crystal, symmetry, method, result
Bi(HSO₄)₃, No. 173, r2SCAN, formation energy relative to the convex hull 0.0 meV/atom; cohesive energy 4.07 eV/atom; crystal density 3.73 g/cm³; heat of formation with spin-orbit effects included -1.285 eV/atom
FePd2Pt6, P42/mnm, r2SCAN, average net Bader charge per Fe atom 1.03 e; average net Bader charge per Pd atom 0.05 e; average net Bader charge per Pt atom -0.19 e
Li₂Pt(OH)₆, No. 14, r²SCAN shifted to the HSE06 gap, refractive index approximately perpendicular to (001) at a wavelength of 589 nm 1.78; refractive index for 589 nm light polarised parallel to the b-axis 1.81; refractive index n at 9° from [100] (λ = 589 nm) 1.82
GdNpO₄, No. 123, r2SCAN, shear modulus G 79.4 GPa; Young modulus 211 GPa; Poisson ratio 0.33; crystal density 9.88 g/cm³; K 203 GPa; universal anisotropic index 1.4